{"compound": "Si0.5Ge0.5(100)-(2×1), with one F on each dimer atom", "system": "etch step (*Ge)2(*GeF)SiF → the surface without it + SiF2(g) (SiF2 leaving, with its neighbour's F), at a site where one Si atom starts bonded to F at 1.59, Ge at 2.38, Ge at 2.39, Ge at 2.46 Å, 1.22 nm² cell", "method": "r²SCAN+rVV10", "remark": "for the first to leave a perfect terrace; one random arrangement of the alloy", "zero-point correction to the reaction energy (to the separated products) [eV]": -0.10}
{"compound": "α-Al₂O₃ (11̄02) surface without adsorbates", "system": "etch step *AlCl2 + HCl(g) → *AlCl2-Cl + H (on 1 Cl) (HCl splitting its H-Cl bond; once the site has reacted with 2 HCl), cell area 1.22 nm²", "method": "r²SCAN+rVV10", "remark": "other bonds change too; the product isn't quite the equation's", "zero-point correction to the reaction energy (from the separated reactants to the product) [eV]": 0.04}
{"compound": "otherwise clean GaAs(111)B-2×2", "system": "reaction C2H5* → H* + C2H4(g) (β-hydride elimination; the group's β H atom goes to a surface As atom that is bonded to its site) at two atoms of one trimer (As-C2H5 and bare As), 1.66 nm² supercell", "method": "r²SCAN+rVV10", "remark": "other bonds change too; the surface rearranged as it relaxed", "zero-point correction to the reaction energy (to the separated products) [eV]": -0.19}
{"compound": "clean bixbyite Y₂O₃(111) surface", "system": "etch step PF3(g) → F (on 3 Y) + PF2 (on 1 O and 1 Y) (PF3 breaking its P-F bond), cell area 1.94 nm²", "method": "r²SCAN+rVV10", "zero-point correction to the reaction energy (from the separated reactants to the product) [eV]": 0.02}
{"compound": "fluorinated bixbyite In2O3(111), with 10.1 F per nm²", "system": "etch step HBr(g) → Br (on 1 In) + H (on 1 O) (HBr splitting its H-Br bond, starting over In and O), 1.78 nm² cell", "method": "r²SCAN+rVV10", "remark": "the surface has many forms, and lower ones may exist", "zero-point correction to the reaction energy (from the separated reactants to the product) [eV]": 0.15}
{"compound": "vitreous ZnSnO₃", "system": "reaction Sn-O + HF → Sn-F + H-O of one molecule with one Sn-O bond, at one typical 2.04 Å bond of the attacked SnO6 unit, leaving O shared by 2 Sn and 1 Zn, its other bonds at 127° and 128° to this one", "method": "r²SCAN+rVV10", "remark": "a learned potential made the glass; other bonds change too; the molecule falls apart with no barrier; the attacked bond doesn't fully break; includes a lasting rearrangement of the glass", "zero-point correction to the reaction energy (from the free gas and the empty glass) [eV]": 0.12}
{"compound": "otherwise clean germanium(111)-2×2 with adatoms", "system": "reaction I* + H* → HI(g) (recombinative desorption) at an adatom and the nearest rest atom (Ge-I and Ge-H), 1.66 nm² supercell", "method": "r²SCAN+rVV10", "zero-point correction to the reaction energy (to the separated products) [eV]": -0.09}
{"compound": "SiO₂(0001) (α-quartz, bare, siloxane termination)", "system": "reaction ZrCl4 → ZrCl3* + Cl* (dissociative adsorption), cell area 1.44 nm²", "method": "r²SCAN+rVV10", "remark": "another bond may react more easily; may be largely strain", "zero-point correction to the reaction energy (from the separated reactants to the product) [eV]": -0.01}
{"compound": "uncovered GaN (101̄0) crystal face", "system": "etch step (*N)2(*NH)GaBr → the surface without it + GaBr(g) (GaBr leaving; once the site has reacted with 1 HBr), cell area 0.99 nm²", "method": "r²SCAN+rVV10", "zero-point correction to the reaction energy (to the separated products) [eV]": -0.11}
{"compound": "amorphous Si3N4 with 4.3 NH2 and 4.3 NH per nm²", "system": "etch step (*N)2(*NH)Si(NH2) + HF(g) + HF(g) → (*N)2SiF(NH2)···*NH2 + HF(g) (HF adding across the Si-N back bond (to *NH), with a second HF as the proton's relay), at the Si that starts bonded to N at 1.71, N at 1.71, N at 1.81 and N at 1.85 Å, 1.16 nm² cell", "method": "r²SCAN+rVV10", "remark": "its edge-sharing tetrahedra may be unusually reactive; one patch of a glass that a learned potential made; one site of one small amorphous model; other bonds change too; the surface is metastable, as it has a lower form", "zero-point correction to the reaction energy (from the separated reactants to the separated products) [eV]": 0.14}
{"compound": "hydroxylated h-La₂O₃(0001) with 10.0 OH/nm²", "system": "reaction OH* + NH3 → NH2* + H2O (surface group's replacement), 1.20 nm² supercell", "method": "r²SCAN+rVV10", "remark": "the product isn't quite the equation's", "zero-point correction to the reaction energy (from the separated reactants to the separated products) [eV]": -0.08}